DFT results

crystal, symmetry, system, functional, longest distance from Se to its first shell of neighbours [Å], mean transverse strain [%]
Zn₄SeS₂Te, Cm, uniaxial strain ε = +1.2% along [100], HSE06, 2.531, -0.357